Within r2SCAN+rVV10, a surface Br atom (bonded to Al of the adsorbate; 2.8 Å above the adsorbate-free surface's top heavy atom) beside reacted AlMe2Cl (split into CH3AlBrCl (with Br from the slab, with no bond to the surface) and CH3 (on Si)) on Si(100)-(2×1):Br with Br–Si–Si–Br dimers (θ = 0.85 nm⁻²) (remark: other products may be lower) is found to have a bond length Br-Al (to the adsorbate) of 2.26 Å.